Calculated properties

According to r2SCAN, Ga on Ge's site next to interstitial O in diamond-cubic Ge (Fd-3m) (at the measured lattice, charge -1, C1 but nearly Cs symmetry, atom: the defect's O, with 2 Ge as neighbours) has an on-site force constant along the stiffest axis (all other atoms fixed) of 36.7 eV/Å², an on-site IFC (intermediate axis, other atoms fixed) of 8.08 eV/Å² and a lowest eigenvalue of the single-atom Hessian (all other atoms frozen) of 0.79 eV/Å².